Computed values

Calculations on Br1 Mg1 Sb1 Se2 [C2/m, No. 12] with PET-OMat-S (machine-learned potential) yield a min. optical phonon freq. at Γ (imag. as negative) of 41.70 cm^-1.
Calculations on YAu2Ga3 [P6/mmm] with DFT-PBEsol yield a density of states within about 0.2 eV of the Fermi energy of 0.299 states/eV per atom, a Voigt–Reuss–Hill shear modulus of 27.63 GPa, an isotropic Young's modulus in the Voigt–Reuss–Hill (VRH) scheme of 76.08 GPa, a c11 of 140.4 GPa, a c12 of 80.44 GPa and a c13 of 79.84 GPa.
Calculations on Mo5 Ta1 [P2/m, No. 10] with WC yield a mean atomic volume of 15.8 Å^3/atom.
Calculations on Co4 Fe1 [R-3m, No. 166] with DFT-PBEsol yield a density of states within about 0.2 eV of the Fermi energy of 1.090 states/eV per atom, a spin polarisation near the Fermi level of -58.32 %, a Voigt–Reuss–Hill shear modulus of 91.78 GPa, an isotropic Young's modulus in the Voigt–Reuss–Hill (VRH) scheme of 242.7 GPa, a c11 of 393.4 GPa and a c12 of 156.1 GPa.
Calculations on Cs1 K1 Nb2 O6 [R3m, No. 160] with DFT-r2SCAN yield a mass density of 5.333 g cm⁻³, an average distance from each atom to its closest neighbor of 2.063 Å, a lattice parameter along the a axis of 5.833 Å, a cell length c of 14.38 Å, an average distance from K to its 12 nearest neighbors of 2.928 Å and an average distance from Cs to its 12 nearest neighbors of 2.926 Å.
Calculations on B2 Ba1 Rh3 [P6/mmm, No. 191] (+2% (0001) biaxial strain) with DFT-r2SCAN yield a (0001) out-of-plane strain of -0.921 %.
With PET-OMAD-S (machine-learned potential), we obtain for Cu1 Na2 S4 Sb1 [I-42m, No. 121] a bulk modulus B_0 of 39 GPa.
With DFT-r2SCAN, we obtain for Mg2 O3 Zn1 [Immm, No. 71] a lattice parameter along the a axis of 2.992 Å, a lattice constant b of 4.223 Å, a cell length c of 8.963 Å, a mass density of 4.751 g cm⁻³, an average distance from each atom to its closest neighbor of 2.100 Å and an average distance from Zn to its 6 nearest neighbors of 2.130 Å.
With DFT-PBEsol, we obtain for Hf2 N2 Zr1 [R-3m, No. 166] an E_form of -1.59 eV atom⁻¹.
Calculations on Cu3O [P-31m] (at 12 GPa) with DFT-r2SCAN (remark: without LO-TO splitting) yield a highest Γ-point phonon frequency of 491 cm^-1.
Calculations on Ga1 Hf2 Pd1 [Fm-3m, No. 225] with DFT-PBEsol yield an E_form of -0.46 eV atom⁻¹.
With DFT (LDA), we obtain for Mg4Rh2SnGe [P-6m2] (remark: doubtful: it includes the strain energy of another functional's geometry) an E_form of -0.47 eV atom⁻¹.
Calculations on TiPdZn2 [Imm2] with DFT-r2SCAN yield a mean atomic volume of 14.5 Å^3/atom.
With DFT (LDA), we obtain for Be4 S1 Te3 [Pm, No. 6] a CBM effective mass of 0.39 m₀.
Calculations on Pt3SSe2Te3 [P3m1] with rev-vdW-DF2 (remark: doubtful) yield a density of states within about 0.2 eV of the Fermi energy of 0.319 states/eV per atom.
With PET-OMat-S+D3(BJ) (machine-learned potential), we obtain for CsCuTe [P63/mmc] (remark: without LO-TO splitting) a highest Γ-point phonon frequency of 168 cm^-1.
Calculations on Cl5 Fr2 Nb1 Se1 [I4mm, No. 107] with LDA+SOC yield a calculated minimum direct band gap of 1.569 eV.
Calculations on Cu2 O4 Si1 [I-42d, No. 122] (-0.8% (001) biaxial strain) with DFT-PBEsol yield a mean atomic volume of 11.1 Å^3/atom.
Calculations on zincblende CdS (sheared by +1.5% between the [110] and [001] axes) with r²SCANh yield a calculated minimum direct band gap of 2.084 eV. When unstrained CdS (zincblende, F-43m) is measured, the band gap is 2.4 eV (300 K, direct).
With r²SCAN+SOC, we obtain for Ag5 Hf1 [P4/mmm, No. 123] (+1% (001) biaxial strain) (remark: doubtful) an elastic strain energy of 1.071 meV per atom.
Calculations on HgGeF6 [R-3m] (on the lattice of HgHfF6) with DFT-PBEsol yield a static dielectric constant of 9.2.
Calculations on As1 La2 O2 Sb1 Zn2 [P4mm, No. 99] with DFT-PBEsol (remark: doubtful: the gap is so narrow that the bands may be crossed or inverted) yield a calculated minimum direct band gap of 0.094 eV.
With AK13, we obtain for Ge2 Si2 Sn1 [Cm, No. 8] a calculated band gap of 0.98 eV.
With DFT-PBEsol, we obtain for ZnTiN2 [I-42d] a mean atomic volume of 11.8 Å^3/atom.
Calculations on Al1 C2 Ta3 [P6₃/mmc, No. 194] (+1% strain applied along the [1-100] axis) with N12 yield a density of states within about 0.4 eV of the Fermi energy of 0.211 states/eV per atom.
With DFT-r2SCAN, we obtain for Ag5 Pd1 [R32, No. 155] a density of states within about 0.2 eV of the Fermi energy of 0.267 states/eV per atom.
With SevenNet-l3i5 (machine-learned potential), we obtain for SrYZn2Ga2 [P-3m1] a min. optical phonon freq. at Γ (imag. as negative) of 71.17 cm^-1.
With vdW-DF3-opt2, we obtain for S1 Se3 Ta4 Ti4 [I4mm, No. 107] a mean atomic volume of 17.9 Å^3/atom.
With DFT-r2SCAN, we obtain for In1 P2 Rb3 [Ibam, No. 72] (using the K₃InP₂ cell parameters) (remark: doubtful) a mean electronic dielectric constant ε_∞ of 5.780 and a n_avg (long-wavelength limit, mean over directions) of 2.404.
Calculations on F2 I1 K1 [P6₃/mmc, No. 194] (-3% (10-10) biaxial strain) with PET-MAD-S 1.6 (machine-learned potential) (remark: without LO-TO splitting) yield a highest Γ-point phonon frequency of 494 cm^-1.
Calculations on Ga1 Ti3 Zn2 [P4/mmm, No. 123] with vdW-DF3-opt2 yield a density of states within about 0.2 eV of the Fermi energy of 0.960 states/eV per atom.
With DFT-HSE06, we obtain for H2 La2 Se1 Te1 [P-6m2, No. 187] (using the Lu₂TeSeH₂ cell parameters) a calculated minimum direct band gap of 2.294 eV.